First-principles data

When Sr₃VMnO₈ (No. 160) is calculated with DFT-PBEsol, the cell length a is 5.535 angstrom, the unit-cell parameter c is 20.11 angstrom, the crystal density is 4.636 g/cm3 and the average nearest-neighbor distance is 1.873 angstrom.
We ran DFT (LDA) on a sheet of AuHO₂ (remark: doubtful) and found that its ionisation energy is 6.20 eV.
When ordered Ga₀.₅Al₀.₅N (No. 156) is calculated with HSE03, the calculated bandgap energy is 4.00 eV.
When ordered Sc₀.₂₅Al₀.₂₅In₀.₅N (No. 10) (+2% biaxial strain in the (001) plane, other dimensions held) is calculated with DFT-HSE06, the calculated smallest direct gap is 1.890 eV.